## free-standing (110) film of 10 cation layers cut from zinc blende (F-43m) ZnO, indices defined for lattice constants 4.5, 4.5, 4.5 Å, nothing adsorbed
r2SCAN on r2SCAN+rVV10 geometries results
remark: not checked against measurements
specific surface energy (mean of both faces): 1.16 J/m2
energy difference ΔE relative to the bulk P63mc wurtzite polymorph: 228.2 meV per cation
energy of the crystal that it was cut from relative to the bulk wurtzite (P63mc) phase: 17.6 meV per cation
abs(E_vac(top face) − E_vac(bottom face)): 0.00 eV

## unsupported 6-cation-layer HfO₂ (010) slab cleaved from the antipolar Pbca phase, lattice allowed to relax in the film plane, areas evaluated as cut, nothing adsorbed, axes of the 10.0 × 5.2 × 5.0 Å cell
PBEsol on r2SCAN+rVV10 geometries results
remark: not checked against measurements
specific surface energy (mean of both faces): 1.77 J/m2
energy difference E − Em (m: bulk monoclinic P21/c phase): 506.3 meV per cation
parent-crystal ΔE vs. bulk monoclinic (P21/c): 42.3 meV per cation
abs(E_vac(top face) − E_vac(bottom face)): 0.00 eV

## a free-standing (112) film of 8 cation layers cut from tetragonal (P42/nmc) ZrO2, indexed on a 3.6 × 3.6 × 5.2 Å cell, with 3 NH3 taken up on each face per 37 Å² cell
PBEsol on r2SCAN+rVV10 geometries results
remark: not checked against measurements; it may have no barrier to the lower form; only metastable
specific surface energy (mean of both faces, relative to the crystal and free NH3 at 0 K): 0.30 J/m2
relative energy (references: bulk monoclinic P21/c and free NH₃, 0 K): 164.1 meV per cation
total-energy change on adsorption per NH₃ added to the pristine slab (negative if stabilizing): -0.996 eV

## unsupported 6-cation-layer Hf₀.₅Zr₀.₅O₂ (001) slab cleaved from the antipolar Pbca phase, uncapped, strained +3% along both in-plane axes, Hf and Zr each occupying every other cation plane, face indexed on a 10.0 × 5.2 × 5.1 Å lattice
PBEsol on r2SCAN+rVV10 geometries results
remark: not checked against measurements
specific surface energy (mean of both faces, relative to the equally strained crystal): 1.57 J/m2
excess energy over the strain-free bulk monoclinic polymorph (P21/c): 587.2 meV per cation
bulk energy difference ΔE (equally strained parent crystal minus unstrained monoclinic P21/c): 131.7 meV per cation
abs(E_vac(top face) − E_vac(bottom face)): 0.00 eV

## nickel disilicide, (1 1 3) slab, unreconstructed fluorite lattice, miscut from (111), terraces capped by a whole Si-Ni-Si triple layer, third most favourable edge in PBEsol with chemical potentials halfway between their limits, 4-coordinate Ni as the most undercoordinated atom, 1 Si atom missing per repeat compared with the bulk and terraces
RPBE on rescaled PBEsol geometries results
remark: not checked against measurements
specific surface energy (chemical potentials midway between the pure elements' limits): 1.24 J/m2

## ruthenium monosilicide in Pm3̄m, (2 1 1) slab
RPBE//rev-vdW-DF2 results
remark: not checked against measurements
specific surface energy: 1.71 J/m2

## TiSi in Pnma, (100) surface, outer planes as cut: Si/Ti/Ti/Si at depths of 0.0/0.9/1.8/2.7 Å, axes: 6.5 × 3.6 × 5.0 Å
r2SCAN+rVV10//rev-vdW-DF2 results
remark: not checked against measurements
specific surface energy: 3.00 J/m2

## Pt2Si in I4/mmm, (301) surface, outer planes as cut: Pt/Pt/Si/Pt at depths of 0.0/0.6/1.0/1.3 Å, axes: 4.0 × 4.0 × 6.0 Å
r2SCAN+rVV10//rev-vdW-DF2 results
remark: not checked against measurements
specific surface energy (at mid-range chemical potentials): 2.46 J/m2

## isolated TiO₂(112) slab of 6 cation layers cleaved from bulk anatase (I41/amd), pristine surfaces, ε_biaxial = +2%
r2SCAN+rVV10 results
remark: not checked against measurements
specific surface energy (mean of both faces, relative to the equally strained crystal): 1.11 J/m2
abs(E_vac(top face) − E_vac(bottom face)): 0.00 eV

## a free-standing (100) film of 9 cation layers cut from rock salt (Fm-3m) AlN, bare
PBEsol on r2SCAN+rVV10 geometries results
remark: not checked against measurements
specific surface energy (mean of both faces): 1.51 J/m2
energy difference ΔE relative to the bulk P63mc wurtzite polymorph: 377.2 meV per cation
energy of the crystal that it was cut from relative to the bulk wurtzite (P63mc) phase: 207.2 meV per cation
abs(E_vac(top face) − E_vac(bottom face)): 0.00 eV